Simulation summary

Formula; Case; Functional; Remark; (−2/0) CTL above the VBM [eV]
amorphous indium zinc oxide (In:Zn = 1:5 in atomic ratio) with interstitial oxygen; at a site where it rests at charge 0 as a peroxide ion, with O bonded to Zn at 2.05 Å, In at 2.39 Å, and O bonded to Zn at 2.03 Å, Zn at 2.22 Å; HSE06 hybrid DFT; "a learned potential made the glass; not checked against measurements, and a related check on crystals missed; one site in one model"; 1.51